crystal & system & theory & remark & intrinsic-atomic-orbital (IAO) charge of O (ground state) [e] \\
\hline
Al-doped HfO2/SiO2 dielectric stack on the (001) surface of silicon & O atom (bonded to 1 Si at 1.64 Å and 2 Hf at 2.07 to 2.31 Å; 1.4 Å into the amorphous HfO2 from the SiO2/HfO2 interface nearest the channel's upper face) in a stack & HSE06 hybrid DFT & one small model of the interface & -0.86 \\